| formula | symmetry | theory | remark | result | observed |
|---|---|---|---|---|---|
| NbW4Mo | No. 12 | r2SCAN | - | unscreened plasma energy of the conduction electrons 6.96 eV; lowest of the three principal unscreened plasma energies 6.70 eV; energy of the lowest plasmon mode 15.29 eV; localized surface plasmon resonance quality factor −ε_1/ε_2 at 633 nm 0.03; percentage of solar radiation absorbed by an opaque slab 36 %; luminous transmittance of a 10 nm thick film 18 % | - |
| KZnAuSe2 | Cmme | r2SCAN+rVV10 | - | electron DOS mass m_de 0.41 m_e; effective conduction band density of states (300 K) 6.6e+18 cm^-3; ΔE to next CB 0.55 eV; hole mass 0.42 m_e; m*_DOS,h 0.86 m_e; effective density of states for holes at T = 300 K 2e+19 cm^-3 | - |
| YNbON2 | No. 26 | r2SCAN shifted to the HSE06 gap | - | refractive index for 589 nm light polarised parallel to the a-axis 2.87; refractive index at 589 nm for light polarized along b 2.71; real part of the refractive index for E ∥ c at 589 nm 2.69 | - |
| La4Ni3C5 | No. 12 | r2SCAN | - | elastic modulus c44 26.1 GPa; elastic modulus c55 62.4 GPa; elastic modulus c66 21.8 GPa; elastic modulus c15 -16.3 GPa; elastic modulus c25 20.1 GPa; elastic modulus c35 -3.1 GPa | - |
| monoclinic TlGaS2 | No. 15 | r2SCAN+rVV10 | - | E_hull 0.0 meV atom⁻¹; cohesion energy 3.65 eV per atom; density 5.71 g/cm^3; DFT+SOC formation energy -0.729 eV per atom | density = 5.72 g/cm³ (single crystal, 293 K) |
| Tm5Co4Ge10 | No. 127 | r2SCAN | - | formation enthalpy -0.63 eV per atom | - |
| Rb2CaVCl6 | No. 225 | r2SCAN+U+rVV10 | - | mean Bader charge on rubidium atoms 0.89 e; mean Bader charge on calcium atoms 1.58 e; mean Bader charge on vanadium atoms 1.46 e; mean Bader charge on chlorine atoms -0.80 e | - |
| SrLa2Mn2O7 | No. 139 | r2SCAN+U | metallic, and in good metals electrons carry most of the heat | Pugh's ratio B/G 2.10; longitudinal speed of sound 6.43 km/s; S-wave velocity V_S 3.47 km/s; Debye-averaged speed of sound 3.87 km/s; T_Debye 490 K; lower limit of lattice thermal conductivity 1.3 W/(m·K) | - |